Calculated properties

Q: What does MACE-MPA-0 (machine-learned potential) give for TaW2N3 in P-62c (-1.2% biaxial strain in the (0001) plane)?
A: The energy relative to the unstrained cell is 8.721 meV/atom and the mean in-plane stress, positive in tension is -11.87 GPa.

Q: What does PET-OMat-S (machine-learned potential) give for Al3GaInP5 in Imm2 ((010)-plane biaxial strain: +2.4%)?
A: The energy relative to the unstrained cell is 12.25 meV/atom and the mean in-plane stress, positive in tension is 3.644 GPa.

Q: What does DFT (LDA) give for AsIn2P in P-4m2 ((100)-plane biaxial strain: -1%)?
A: The energy relative to the unstrained cell is 2.092 meV/atom and the mean in-plane stress, positive in tension is -1.273 GPa.

Task: estimate the PET-OMat-S (machine-learned potential) result for Fe3Pt3ScTa in P-4m2 (biaxially strained by +2% in the (001) plane, cell otherwise fixed).
Answer: energy relative to the unstrained cell 12.53 meV/atom and mean in-plane stress, positive in tension 6.669 GPa

Task: estimate the GFN1-xTB (tight binding) result for c-BP ((001)-plane biaxial strain: -1.5%).
Answer: energy relative to the unstrained cell 5.885 meV/atom and mean in-plane stress, positive in tension -5.369 GPa

Task: estimate the DFT-PBE result for Hf3ZrO8 in P-42m (+2% biaxial strain in the (001) plane, other dimensions held).
Answer: energy relative to the unstrained cell 15.64 meV/atom and mean in-plane stress, positive in tension 10.70 GPa

Task: estimate the PET-OMat-S (machine-learned potential) result for HfO8Zr3 in P-4m2 ((001)-plane biaxial strain: -0.75%).
Answer: energy relative to the unstrained cell 2.213 meV/atom and mean in-plane stress, positive in tension -4.156 GPa

Q: What does MACE-MPA-0 (machine-learned potential) give for AuNiO2 in P63/mmc (under uniaxial strain of -3% in the [1-100] direction)?
A: The energy relative to the unstrained cell is 3.602 meV/atom and the uniaxial stress, positive in tension is -3.302 GPa.

Task: estimate the MACE-MPA-0 (machine-learned potential) result for Ge3SnTe4 in Cm (biaxially strained by +2.4% in the (001) plane, cell otherwise fixed).
Answer: energy relative to the unstrained cell 6.501 meV/atom and mean in-plane stress, positive in tension 1.397 GPa

Q: What does PET-MAD-S 1.6 (machine-learned potential) give for N2SrZr in R-3m ((0001)-plane biaxial strain: -1.6%)?
A: The energy relative to the unstrained cell is 8.944 meV/atom and the mean in-plane stress, positive in tension is -6.295 GPa.

Task: estimate the PBE+D3(BJ) result for Mo2Se8TaW in Cm (under uniaxial strain of +1.5% in the [001] direction).
Answer: energy relative to the unstrained cell 2.305 meV/atom and uniaxial stress, positive in tension 2.497 GPa

Task: estimate the SevenNet-l3i5 (machine-learned potential) result for epsilon-FeSi ((111)-plane biaxial strain: -1%).
Answer: energy relative to the unstrained cell 2.282 meV/atom and mean in-plane stress, positive in tension -3.363 GPa

Task: estimate the MACE-MPA-0+D3(BJ) (machine-learned potential) result for HfSSe in P2/m ((100)-plane biaxial strain: -1.5%).
Answer: energy relative to the unstrained cell 5.157 meV/atom and mean in-plane stress, positive in tension -2.514 GPa

Task: estimate the DFT-PBE result for CaO6SrTiZr in P4/n (under uniaxial strain of +1.2% in the [110] direction).
Answer: energy relative to the unstrained cell 1.229 meV/atom and uniaxial stress, positive in tension 2.752 GPa

Q: What does SevenNet-0 (machine-learned potential) give for Cd2Se3TeZn2 in Cm ((001)-plane biaxial strain: -4.5%)?
A: The energy relative to the unstrained cell is 20.27 meV/atom and the mean in-plane stress, positive in tension is -2.614 GPa.

Q: What does GFN1-xTB (tight binding) give for Mo2S5Se3W2 in P3m1 ((0001)-plane biaxial strain: +3%)?
A: The energy relative to the unstrained cell is 18.69 meV/atom and the mean in-plane stress, positive in tension is 5.303 GPa.

Task: estimate the DFT-PBE result for monoclinic CLi2O3 ((100)-plane biaxial strain: -0.75%).
Answer: energy relative to the unstrained cell 0.519 meV/atom and mean in-plane stress, positive in tension -0.730 GPa

Task: estimate the SevenNet-l3i5+D3(BJ) (machine-learned potential) result for As4La4OZn in P-43m ((001)-plane biaxial strain: +1.5%).
Answer: energy relative to the unstrained cell 3.756 meV/atom and mean in-plane stress, positive in tension 1.589 GPa

Q: What does r2SCAN+rVV10 give for Ge3Sn in P3m1 ([1-100]–[11-20] shear strain: +4.5%)?
A: The energy relative to the unstrained cell is 6.477 meV/atom and the shear stress is 1.760 GPa.

Q: What does PET-OMat-S (machine-learned potential) give for InN4Sc2Y in I-4m2 (biaxially strained by +2.4% in the (110) plane, cell otherwise fixed)?
A: The energy relative to the unstrained cell is 17.85 meV/atom and the mean in-plane stress, positive in tension is 9.012 GPa.

Task: estimate the DFT-PBE result for ZnCdW2O8 in P2 (+0.8% uniaxial strain along [100]).
Answer: energy relative to the unstrained cell 0.249 meV/atom and uniaxial stress, positive in tension 0.972 GPa

Q: What does Stillinger-Weber (force field) give for Cd2S8SeTeZn8 in Pm (under uniaxial strain of +0.75% in the [100] direction)?
A: The energy relative to the unstrained cell is 0.398 meV/atom and the uniaxial stress, positive in tension is 0.772 GPa.

Task: estimate the PET-OMAD-S (machine-learned potential) result for C2GeSi in R3m (biaxially strained by +1% in the (11-20) plane, cell otherwise fixed).
Answer: energy relative to the unstrained cell 3.403 meV/atom and mean in-plane stress, positive in tension 4.845 GPa

Q: What does MACE-MPA-0 (machine-learned potential) give for a 2D form of AlCuI4 (under an in-plane biaxial strain of +1%)?
A: The energy relative to the unstrained cell is 1.143 meV/atom and the mean in-plane stress, positive in tension is 0.374 N/m.